{"compound": "Al", "space_group": "Fm-3m, no. 225", "system": "substitutional Ga (GaAl), substitution level 1/27", "method": "PBE", "lattice constant a [Å]": 4.047, "mean distance from the doped site to its 12 nearest neighbours [Å]": 2.874, "change in volume per atom [%]": 0.453}
{"compound": "rock-salt VC", "space_group": "Fm-3m, no. 225", "system": "vanadium-site Ti (Ti_V), substitution level 1/16", "method": "r2SCAN", "lattice constant a [Å]": 4.159, "mean distance from the doped site to its 6 nearest neighbours [Å]": 2.104, "change in volume per atom [%]": 0.786}
{"compound": "BiSb3Te6", "space_group": "P1, no. 1", "system": "Te-site As (AsTe) (site 3 of 6), substitution level 1/18", "method": "r2SCAN+D3(BJ)", "lattice constant a [Å]": 4.268, "lattice constant b [Å]": 7.403, "lattice constant c [Å]": 10.67, "mean distance from the doped site to its 6 nearest neighbours [Å]": 3.015, "change in volume per atom [%]": -2.288}
{"compound": "TaGe2", "space_group": "Fddd, no. 70", "method": "PBEsol", "lattice constant a [Å]": 4.970, "lattice constant b [Å]": 8.680, "lattice constant c [Å]": 8.868, "density [g/cm³]": 11.33, "mean distance to the nearest neighbour [Å]": 2.626, "shortest distance between two atoms [Å]": 2.609, "experiment": "TaGe2 (CrSi2 type, P6222): density = 11.392 g/cm³ (X-ray density)"}
{"compound": "ordered Cd0.5Zn0.5Te", "space_group": "P-4m2, no. 115", "system": "Cd-site Ga (GaCd), substitution level 1/8", "method": "PBE", "lattice constant a [Å]": 4.503, "lattice constant c [Å]": 6.449, "mean distance from the doped site to its 4 nearest neighbours [Å]": 2.803, "change in volume per atom [%]": 0.077}
{"compound": "wurtzite AlP", "space_group": "P6_3mc, no. 186", "method": "PBE", "lattice constant a [Å]": 3.888, "lattice constant c [Å]": 6.381, "density [g/cm³]": 2.304, "mean distance to the nearest neighbour [Å]": 2.382, "shortest distance between two atoms [Å]": 2.382, "experiment": "AlP (zincblende, F-43m): density = 2.424 g/cm³ (calculated from crystal structure)"}
{"compound": "VTiO4", "space_group": "Cmmm, no. 65", "system": "Ti-site Ga (Ga_Ti), substitution level 1/4", "method": "PBE", "lattice constant a [Å]": 6.480, "lattice constant b [Å]": 6.584, "lattice constant c [Å]": 2.900, "mean distance from the doped site to its 6 nearest neighbours [Å]": 2.001, "change in volume per atom [%]": -0.683}
{"compound": "InAlO3", "space_group": "R32", "system": "Sn substituting for In, 12.5% Sn", "method": "LDA", "lattice constant a [Å]": 5.171, "lattice constant c [Å]": 13.50, "mean distance from the doped site to its 6 nearest neighbours [Å]": 2.121, "change in volume per atom [%]": 0.878}
{"compound": "ZrTe2", "space_group": "P-3m1, no. 164", "method": "PBE+D3(BJ)", "lattice constant a [Å]": 3.877, "lattice constant c [Å]": 6.540, "experiment": "a = 3.95 Å (CdI2 type)"}
{"compound": "Cd3F2Br4", "space_group": "I4/mmm, no. 139", "method": "PBE", "lattice constant a [Å]": 8.111, "lattice constant c [Å]": 8.638, "density [g/cm³]": 4.061, "mean distance to the nearest neighbour [Å]": 2.454, "shortest distance between two atoms [Å]": 2.159}
{"compound": "MgTe", "space_group": "Cmc2_1, no. 36", "system": "Te-site As (AsTe), biaxial ε∥ = +1.5% on (10-10), doping level 1/16", "method": "PBE", "lattice constant a [Å]": 4.676, "lattice constant b [Å]": 7.751, "lattice constant c [Å]": 7.612, "mean distance from the doped site to its 4 nearest neighbours [Å]": 2.665, "change in volume per atom [%]": -1.451}
{"compound": "InS", "space_group": "P6_3/mmc, no. 194", "method": "PBE+D3(BJ)", "lattice constant a [Å]": 3.883, "lattice constant c [Å]": 16.18, "density [g/cm³]": 4.618, "mean distance to the nearest neighbour [Å]": 2.535, "mean spacing of the layers [Å]": 8.090, "experiment": "InS (orthorhombic, Pnnm): density = 5.2 g/cm³ (298 K)"}